Computed values

Compound, Symmetry, Functional, Result, observed
WTbSrKO6, F-43m, r²SCAN, electron density of states mass 3.7 m_e; effective density of conduction states at 300 K 1.8e+20 per cm³; distance to the next conduction band 0.00 eV; hole mass 2.5 m_e; hole density of states mass 8.0 m_e; effective density of valence states at 300 K 5.7e+20 per cm³, -
C6H4BrNO, P21/c, r2SCAN+rVV10, electron density of states mass 9.5 m_e; effective density of conduction states at 300 K 7.3e+20 per cm³; distance to the next conduction band 0.00 eV; hole mass 18 m_e; hole density of states mass 19 m_e; effective density of valence states at 300 K 2.1e+21 per cm³, -
wurtzite zinc(II) oxide, P63mc, r²SCAN, electron density of states mass 0.20 m_e; effective density of conduction states at 300 K 2.2e+18 per cm³; distance to the next conduction band 4.51 eV; hole mass 1.9 m_e; hole density of states mass 2.9 m_e; effective density of valence states at 300 K 1.3e+20 per cm³, hole mass = 0.59 m_e (wurtzite)
Na2B2S7, C2/c, r²SCAN, electron density of states mass 2.4 m_e; effective density of conduction states at 300 K 9.2e+19 per cm³; distance to the next conduction band 0.17 eV; hole mass 2.2 m_e; hole density of states mass 2.2 m_e; effective density of valence states at 300 K 8.4e+19 per cm³, -
RuPd2F8, C2/m, r²SCAN, electron density of states mass 23 m_e; effective density of conduction states at 300 K 2.7e+21 per cm³; distance to the next conduction band of its spin 0.00 eV; hole mass 2.2 m_e; hole density of states mass 10 m_e; effective density of valence states at 300 K 8.3e+20 per cm³, -
C14H18Cl2N6O6Pd, P-1, r2SCAN+rVV10, electron density of states mass 8.0 m_e; effective density of conduction states at 300 K 5.7e+20 per cm³; distance to the next conduction band 0.03 eV; hole mass 23 m_e; hole density of states mass 12 m_e; effective density of valence states at 300 K 1.1e+21 per cm³, -
BiSr3NaO6, R-3c, r²SCAN, electron density of states mass 0.50 m_e; effective density of conduction states at 300 K 8.8e+18 per cm³; distance to the next conduction band 0.73 eV; hole mass 3.4 m_e; hole density of states mass 6.5 m_e; effective density of valence states at 300 K 4.2e+20 per cm³, -
CaRbP3O9, P-6c2, r²SCAN, electron density of states mass 0.54 m_e; effective density of conduction states at 300 K 9.9e+18 per cm³; distance to the next conduction band 1.10 eV; hole mass 4.6 m_e; hole density of states mass 9.1 m_e; effective density of valence states at 300 K 6.9e+20 per cm³, -
calcium orthogermanate, Fddd, r²SCAN, electron density of states mass 0.44 m_e; effective density of conduction states at 300 K 7.2e+18 per cm³; distance to the next conduction band 1.41 eV; hole mass 2.3 m_e; hole density of states mass 3.3 m_e; effective density of valence states at 300 K 1.5e+20 per cm³, -
TaMn2Ba3O9, C2/m, r2SCAN+U, electron density of states mass 3.7 m_e; effective density of conduction states at 300 K 1.8e+20 per cm³; distance to the next conduction band of its spin 0.02 eV; hole mass 0.48 m_e; hole density of states mass 1.6 m_e; effective density of valence states at 300 K 4.9e+19 per cm³, -
K3WN3, Cmcm, r²SCAN, electron density of states mass 0.97 m_e; effective density of conduction states at 300 K 2.4e+19 per cm³; distance to the next conduction band 0.87 eV; hole mass 4.9 m_e; hole density of states mass 8.4 m_e; effective density of valence states at 300 K 6.1e+20 per cm³, -
Na2YbC2O6F, C2/c, r²SCAN, electron density of states mass 21 m_e; effective density of conduction states at 300 K 2.4e+21 per cm³; distance to the next conduction band of its spin 0.00 eV; distance to the conduction bottom of the other spin 4.80 eV; hole density of states mass 14 m_e; effective density of valence states at 300 K 1.4e+21 per cm³, -
Na4BeP2, R-3m, r²SCAN, electron density of states mass 0.26 m_e; effective density of conduction states at 300 K 3.4e+18 per cm³; distance to the next conduction band 2.21 eV; hole mass 1.6 m_e; hole density of states mass 3.7 m_e; effective density of valence states at 300 K 1.8e+20 per cm³, -
Cs3GeTe3, C2/c, r2SCAN+rVV10, electron density of states mass 1.2 m_e; effective density of conduction states at 300 K 3.1e+19 per cm³; distance to the next conduction band 0.00 eV; hole mass 3.8 m_e; hole density of states mass 5.9 m_e; effective density of valence states at 300 K 3.6e+20 per cm³, -
Ca2Bi2Se5, P-3m1, r2SCAN+rVV10, electron density of states mass 0.32 m_e; effective density of conduction states at 300 K 4.6e+18 per cm³; distance to the next conduction band 0.11 eV; hole mass 0.79 m_e; hole density of states mass 0.69 m_e; effective density of valence states at 300 K 1.4e+19 per cm³, -
Ag2F3, C2/c, r²SCAN, electron density of states mass 5.8 m_e; effective density of conduction states at 300 K 3.5e+20 per cm³; distance to the next conduction band of its spin 0.00 eV; hole mass 3.3 m_e; hole density of states mass 3.4 m_e; effective density of valence states at 300 K 1.6e+20 per cm³, -
Pu3Cs4Si4O17, C2/m, r²SCAN, electron density of states mass 4.5 m_e; effective density of conduction states at 300 K 2.4e+20 per cm³; distance to the next conduction band of its spin 0.31 eV; distance to the conduction bottom of the other spin 0.99 eV; hole mass 4.2 m_e; hole density of states mass 6.8 m_e, -
RuPtYBa3O9, C2/m, r²SCAN, electron density of states mass 4.2 m_e; effective density of conduction states at 300 K 2.2e+20 per cm³; distance to the next conduction band of its spin 0.24 eV; hole mass 9.0 m_e; hole density of states mass 7.2 m_e; effective density of valence states at 300 K 4.9e+20 per cm³, -
type-II clathrate Si, Fd-3m, r²SCAN, electron density of states mass 2.0 m_e; effective density of conduction states at 300 K 7.4e+19 per cm³; distance to the next conduction band 0.00 eV; hole mass 0.59 m_e; hole density of states mass 1.9 m_e; effective density of valence states at 300 K 6.6e+19 per cm³, Si (phase not stated): hole mass = 0.16 m_e (lowest hole mass)
K6U5O15(AsO4)2, P21/c, r²SCAN, electron density of states mass 32 m_e; effective density of conduction states at 300 K 4.5e+21 per cm³; distance to the next conduction band 0.00 eV; hole mass 5.7 m_e; hole density of states mass 5.4 m_e; effective density of valence states at 300 K 3.1e+20 per cm³, -
C14H17N3, P-1, r2SCAN+rVV10, electron density of states mass 7.3 m_e; effective density of conduction states at 300 K 4.9e+20 per cm³; distance to the next conduction band 0.06 eV; hole mass 14 m_e; hole density of states mass 6.9 m_e; effective density of valence states at 300 K 4.6e+20 per cm³, -
TmLiK2Cl6, P21/c, r2SCAN+rVV10, electron density of states mass 6.4 m_e; effective density of conduction states at 300 K 4.1e+20 per cm³; distance to the next conduction band 0.00 eV; hole mass 5.1 m_e; hole density of states mass 12 m_e; effective density of valence states at 300 K 1.1e+21 per cm³, -
VFe2Br8, C2/m, r2SCAN+U+rVV10, electron density of states mass 10 m_e; effective density of conduction states at 300 K 8.5e+20 per cm³; distance to the next conduction band of its spin 0.02 eV; hole mass 5.6 m_e; hole density of states mass 5.1 m_e; effective density of valence states at 300 K 2.9e+20 per cm³, -
Na2NiH6, Fm-3m, r²SCAN, electron density of states mass 1.1 m_e; effective density of conduction states at 300 K 3e+19 per cm³; distance to the next conduction band 3.15 eV; hole mass 1.7 m_e; hole density of states mass 11 m_e; effective density of valence states at 300 K 9.3e+20 per cm³, -
CuNaRb2Cl6, Fm-3m, r2SCAN+rVV10, electron density of states mass 1.5 m_e; effective density of conduction states at 300 K 4.4e+19 per cm³; distance to the next conduction band of its spin 0.26 eV; hole mass 2.1 m_e; hole density of states mass 3.9 m_e; effective density of valence states at 300 K 1.9e+20 per cm³, -
C10H9Cl2HgN3, P-1, r2SCAN+rVV10, electron density of states mass 1.4 m_e; effective density of conduction states at 300 K 4.1e+19 per cm³; distance to the next conduction band 0.10 eV; hole mass 4.4 m_e; hole density of states mass 4.4 m_e; effective density of valence states at 300 K 2.3e+20 per cm³, -
RbPtH2Cl8, P-1, r2SCAN+rVV10, electron density of states mass 3.8 m_e; effective density of conduction states at 300 K 1.8e+20 per cm³; distance to the next conduction band of its spin 1.86 eV; distance to the conduction bottom of the other spin 1.81 eV; hole mass 4.5 m_e; hole density of states mass 6.4 m_e, -
C10H5ClF2N2OS, P-1, r2SCAN+rVV10, electron density of states mass 6.6 m_e; effective density of conduction states at 300 K 4.3e+20 per cm³; distance to the next conduction band 0.06 eV; hole mass 5.9 m_e; hole density of states mass 9.8 m_e; effective density of valence states at 300 K 7.7e+20 per cm³, -
Tl3FrBr8, P-3m1, r2SCAN+rVV10, electron density of states mass 0.53 m_e; effective density of conduction states at 300 K 9.6e+18 per cm³; distance to the next conduction band 0.93 eV; hole mass 8.8 m_e; hole density of states mass 10 m_e; effective density of valence states at 300 K 8.2e+20 per cm³, -
IrCaRbH6, F-43m, r²SCAN, electron density of states mass 1.4 m_e; effective density of conduction states at 300 K 4.4e+19 per cm³; distance to the next conduction band 1.46 eV; distance to the next valence band 0.00 eV, -
NaTlCuBr3, P21/m, r2SCAN+rVV10, electron density of states mass 0.65 m_e; effective density of conduction states at 300 K 1.3e+19 per cm³; distance to the next conduction band 0.55 eV; hole mass 6.5 m_e; hole density of states mass 9.7 m_e; effective density of valence states at 300 K 7.6e+20 per cm³, -
InKSi2O6, C2/c, r²SCAN, electron density of states mass 0.45 m_e; effective density of conduction states at 300 K 7.7e+18 per cm³; distance to the next conduction band 2.13 eV; hole mass 5.5 m_e; hole density of states mass 9.5 m_e; effective density of valence states at 300 K 7.4e+20 per cm³, -